DFT results

3C-SiC, substitutional W on the Si site (WSi), 3C polytype, charge +1, spin 1/2, about D2d symmetry, nucleus: C with 4 Si at 1.87 to 1.89 Å, 4.77 Å from the atom with the most spin, mean of 8 alike
functional: HSE06 hybrid DFT
carbon-13 contact hyperfine coupling: 3.53 MHz
b(¹³C) (where A∥ = a + 2b): 0.40 MHz
net unpaired spin inside the atomic Voronoi polyhedron: 0.003 electrons
p contribution to the site's PAW-sphere spin magnetisation: 0.001 electrons

diamond (C), substitutional Nb (NbC), charge -1, spin 1, about Td symmetry, nucleus: C with 4 C at 1.53 to 1.55 Å, 4.38 Å from the atom with the most spin, mean of 12 alike
functional: PBEsol on HSE06 geometries
carbon-13 contact hyperfine coupling: 3.53 MHz
b(¹³C) (where A∥ = a + 2b): 0.22 MHz
net unpaired spin inside the atomic Voronoi polyhedron: 0.002 electrons